Computed values

Ru7B3 in P63mc, #186 by DFT (r2SCAN) → energy below which phonons contribute half of the electrical resistivity at 77 K 16 meV
Pd5SnP in P4/mmm by DFT (r2SCAN) → energy below which phonons contribute half of the electrical resistivity at 77 K 9.7 meV
BaPtSi in P213, #198 by PBEsol+SOC → energy below which phonons contribute half of the electrical resistivity at 77 K 9.7 meV
La3TiSb5 in P63/mcm, #193 by DFT (r2SCAN) → energy below which phonons contribute half of the electrical resistivity at 77 K 11 meV
Pt7Sb in Fm-3m by DFT (r2SCAN) → energy below which phonons contribute half of the electrical resistivity at 77 K 6.5 meV
Sc2MgRh4Ga in P4/mmm by DFT (r2SCAN) → energy below which phonons contribute half of the electrical resistivity at 77 K 16 meV
Lu2Cu2In in P4/mbm by DFT (r2SCAN) → energy below which phonons contribute half of the electrical resistivity at 77 K 9.9 meV
CaNiCu2 in R-3m by DFT (r2SCAN) → energy below which phonons contribute half of the electrical resistivity at 77 K 11 meV
LaNiCu4 in P-6m2, #187 by DFT (r2SCAN) → energy below which phonons contribute half of the electrical resistivity at 77 K 12 meV
Ni3Sn4 in R-3m, #166 by DFT (r2SCAN) → energy below which phonons contribute half of the electrical resistivity at 77 K 13 meV
Rh3Pb2Se2 in R-3m by DFT (r2SCAN) → energy below which phonons contribute half of the electrical resistivity at 77 K 7.7 meV
L12 LaPd3 in Pm-3m, #221 by DFT (r2SCAN) → energy below which phonons contribute half of the electrical resistivity at 77 K 11 meV
δ′-dititanium nitride by DFT (r2SCAN) → energy below which phonons contribute half of the electrical resistivity at 77 K 16 meV
HfMo2 in Fd-3m, #227 by PBEsol+SOC → energy below which phonons contribute half of the electrical resistivity at 77 K 17 meV
C15 TaV2 in Fd-3m, #227 by DFT (r2SCAN) → energy below which phonons contribute half of the electrical resistivity at 77 K 16 meV
YbIrIn5 in P4/mmm, #123 by DFT (r2SCAN) → energy below which phonons contribute half of the electrical resistivity at 77 K 9.0 meV
PtAg3 in Pm-3m by DFT (r2SCAN) → energy below which phonons contribute half of the electrical resistivity at 77 K 12 meV
Y2IrAl4Ge2 in I4/mmm, #139 by DFT (r2SCAN) → energy below which phonons contribute half of the electrical resistivity at 77 K 16 meV
La3Mg3In8 in Immm, #71 by DFT (r2SCAN) → energy below which phonons contribute half of the electrical resistivity at 77 K 8.7 meV
L10 PdZn in P4/mmm, #123 by DFT (r2SCAN) → energy below which phonons contribute half of the electrical resistivity at 77 K 12 meV
YNi2Ge2 in I4/mmm, #139 by DFT (r2SCAN) → energy below which phonons contribute half of the electrical resistivity at 77 K 9.7 meV
Ca5YZn6 in Cmmm, #65 by DFT (r2SCAN) → energy below which phonons contribute half of the electrical resistivity at 77 K 8.8 meV
Cu3Si in Imm2 by DFT (r2SCAN) → energy below which phonons contribute half of the electrical resistivity at 77 K 14 meV
HfNi2Si2 in I4/mmm, #139 by DFT (r2SCAN) → energy below which phonons contribute half of the electrical resistivity at 77 K 15 meV
Ho3Rh9Sn3Si2 in P-62m, #189 by DFT (r2SCAN) → energy below which phonons contribute half of the electrical resistivity at 77 K 9.1 meV
BaAl2 in Fd-3m, #227 by DFT (r2SCAN) → energy below which phonons contribute half of the electrical resistivity at 77 K 12 meV
Ta5Sb4 in I4/m, #87 by DFT (r2SCAN) → energy below which phonons contribute half of the electrical resistivity at 77 K 11 meV
SrGaSi in P-6m2, #187 by DFT (r2SCAN) → energy below which phonons contribute half of the electrical resistivity at 77 K 2.0 meV
Ca6Sn2ON in Fm-3m, #225 by PBEsol+SOC → energy below which phonons contribute half of the electrical resistivity at 77 K 12 meV
SrPtSb in P-6m2, #187 by PBEsol+SOC → energy below which phonons contribute half of the electrical resistivity at 77 K 6.8 meV
ZrIn3 in I4/mmm by DFT (r2SCAN) → energy below which phonons contribute half of the electrical resistivity at 77 K 12 meV
SrPd2In5 in Immm, #71 by DFT (r2SCAN) → energy below which phonons contribute half of the electrical resistivity at 77 K 8.7 meV